- Cs6AuSbTe (space group P-6): an optimally tuned hybrid (PBE-based, with a spin-orbit correction) calculated optimally tuned hybrid-functional separation between the lowest direct gap and the fundamental gap 0.00 eV
- ThVO4 (space group I41/amd): DFT (r2SCAN) formation energy from the elements -3.4 eV atom⁻¹
- Na2LuIO6 (space group Pc): DFT-PBE density ρ 5.60 g/cc, atomization energy per atom 4.26 eV atom⁻¹
- trigonal NaOCN (space group No. 144): DFT-PBE density ρ 1.29 g/cc, atomization energy per atom 5.24 eV atom⁻¹
- Ba2AsF (space group R-3m): hybrid DFT (HSE06) calculated E_g 1.7 eV
- LiVH2 (space group C2/m): DFT (r2SCAN) density ρ 3.22 g/cc, atomization energy per atom 2.97 eV atom⁻¹, DOS at the Fermi level 0.20 per eV per atom
- hexagonal Sb2Te (space group No. 164): DFT-PBE volume 33 Å^3/atom
- triclinic VCaP2Se6 (space group No. 2): r2SCAN+rVV10 formation energy from the elements -0.8 eV atom⁻¹
- tetragonal InNaF4 (space group No. 141): hybrid DFT (HSE06) calculated smallest direct gap 5.96 eV
- cubic CsClO4: an optimally tuned hybrid with spin-orbit coupling calculated E_g 10.3 eV
- tetragonal ThGeO4 (space group No. 141), no spin: DFT-PBE formation energy from the elements -2.8 eV atom⁻¹
- monoclinic Cu4B4S7 (space group No. 5): DFT (r2SCAN) volume 14 Å^3/atom
- tetragonal SiS2 (space group No. 92): HSE06+D3 formation energy from the elements -0.7 eV atom⁻¹; vs measured: SiS2 (Ibam): formation enthalpy = -250.6 kJ/mol (298 K)
- monoclinic LiNH3Cl (space group No. 4): optB86b-vdW formation energy from the elements -0.9 eV atom⁻¹; vs measured: LiNH3Cl (phase not stated): formation enthalpy = -121.1 kcal/mol (single crystal)
- hexagonal FeMnAs (space group No. 189): DFT (r2SCAN) density ρ 7.26 g/cc, energy relative to the most stable decomposition products 91 meV/atom, atomization energy per atom 3.79 eV atom⁻¹, DOS at the Fermi level 0.40 per eV per atom
- triclinic ordered MgTe0.2Se0.6S0.2 (space group No. 1): an optimally tuned hybrid (PBE-based) tuned short-range Hartree–Fock exchange fraction 44.2 %, WF spread Ω for the orbital used to tune the hybrid 2.78 Å²
- orthorhombic Mn2PaP2 (space group No. 62): DFT (r2SCAN) volume 17 Å^3/atom
- Fe2SnBr8 (space group C2/m): r2SCAN+U+rVV10 formation energy from the elements -0.7 eV atom⁻¹
- PbEu3S4 (space group Cmmm): r2SCAN+rVV10 magnetic moment per atom 2.6 μB per atom
- Mn3CN (space group Cmcm): DFT (r2SCAN) formation energy from the elements -0.3 eV atom⁻¹
- tetragonal NbLaBa2O6 (space group No. 87): DFT (r2SCAN) formation energy from the elements -3.3 eV atom⁻¹
- tetragonal TiScGe (space group No. 139): DFT (r2SCAN) magnetic moment per atom 0.5 μB per atom
- monoclinic ordered Sr0.5Ca1.5N3 (space group No. 12): DFT (r2SCAN) magnetic moment per atom 0.0 μB per atom
- cubic BeIr (space group No. 221): DFT (r2SCAN) density ρ 15.48 g/cc, atomization energy per atom 6.04 eV atom⁻¹, DOS at the Fermi level 0.566 per eV per atom